Simulation summary

detailed balance with unit sticking on r2SCAN+rVV10//rev-vdW-DF2 run on cyclo[C(CHCH3)CHCHCHCH] adsorbed on Ir(111) (remark: the same calculation in rev-vdW-DF2 missed its lab check on binding energies) finished: log10 of the rate constant for desorption in s⁻¹ at 200 °C = -25.1, log10 of the rate constant for desorption in s⁻¹ at 300 °C = -17.3, log10 of the rate constant for desorption in s⁻¹ at 400 °C = -11.8
detailed balance with unit sticking on optB88-vdW//rev-vdW-DF2 run on AlF3 on Ru(0001) (remark: the same calculation in rev-vdW-DF2 missed its lab check on binding energies) finished: log10 of the rate constant for desorption in s⁻¹ at 200 °C = 0.2, log10 of the rate constant for desorption in s⁻¹ at 300 °C = 3.0, log10 of the rate constant for desorption in s⁻¹ at 400 °C = 4.9